1. trigonal RbV$_3$Cl$_{12}$ in P-3: r2SCAN+U+rVV10 mean Bader basin volume (Rb) 27.0 Å³, mean Bader basin volume (V) 10.1 Å³, mean Bader basin volume (Cl) 34.0 Å³